{"compound": "TlCuTiTe3", "space_group": "P-1", "system": "neutral thallium antisite on the tellurium site (next to 3 Ti), 36-atom cell, chemical potentials of the pure elements", "method": "PET-OMat-S (machine-learned potential)", "formation energy [eV]": 1.53}